Compound, Symmetry, Method, RPA atomization energy per atom [eV per atom], RPA formation energy [eV per atom]
KLiGeF6, P312, the RPA on formation and cohesion (on PBEsol's orbitals), 3.93, -2.87